First-principles data

## sodium(100) grown on Ti₆Ge₅(010)
r2SCAN+rVV10 results
interface separation energy: 1.03 J/m2
minimum atom–atom distance between film and substrate: 2.79 Å
contact potential difference: -2.13 eV

## tungsten disilicide (110)/1L-GeSe contact
r2SCAN+rVV10 results
W_ad (unrelaxed): 1.54 J/m2
sheet-to-surface distance: 2.67 Å
contact work function: 4.29 eV
vacuum-level shift ΔE_vac upon sheet adsorption: -0.128 eV